Calculated properties

When Ti5In4Al [P4/mmm] is calculated with r²SCAN (remark: metallic, and in good metals electrons carry most of the heat), the Pugh's ratio B/G is 1.64, the longitudinal speed of sound is 5.30 km/s, the shear wave velocity is 3.07 km/s, the Debye sound velocity vD is 3.41 km/s, the θD is 384 K and the amorphous limit of the lattice thermal conductivity is 0.91 W m⁻¹ K⁻¹.
We ran r²SCAN on PaCo2Ni [P4/mmm, #123] and found that its unscreened free-electron (Drude) plasma energy is 4.19 eV, its minimum unscreened plasma energy over polarizations is 4.07 eV, its lowest volume plasmon energy Ep is 12.28 eV, its solar absorptance αs (opaque) is 48 %, its visible light transmittance of a 10 nm film is 16 % and its energy width ΔE of the hyperbolic window is 0.00 eV.
When ordered Hf0.5Zr0.5Sb0.5P0.5 [P-3m1, #164] is calculated with r²SCAN, the real permittivity ε′ at 633 nm is 4.5 and the absorptive part ε2 of the complex permittivity for 633 nm light is 15.
We ran r2SCAN+rVV10 on CoNSe [C2/m, #12] and found that its g(EF) is 0.42 per eV per atom.